With r2SCAN, we obtain for Y₆Mg₅In [Cmmm] a reflectivity for light of wavelength 450 nm of 52 %, a reflectivity for light of wavelength 550 nm of 53 %, a reflectivity for light of wavelength 633 nm of 54 % and a reflectivity for light of wavelength 650 nm of 54 %. With HSE06, we obtain for KCaAsO₄ [Cmcm] a calculated band gap of 5.76 eV. With r2SCAN+rVV10, we obtain for FeTiTe2 [Pmna] a Fe spin moment magnitude (with SOC) of 2.76 μ_B and a Ti spin moment magnitude (with SOC) of 0.85 μ_B. Calculations on CuSeO₃ (copper(II) selenite) [P-1] with r2SCAN yield a band gap pressure coefficient of 29.9 meV/GPa, a calculated slope of Eg versus the natural logarithm of volume of -0.49 eV, a calculated change in the smallest direct energy gap per unit volumetric strain of -0.18 eV, a d(log moment)/d(log volume) of 0.02 and a bulk modulus −V(∂P/∂V) of 16.3 GPa.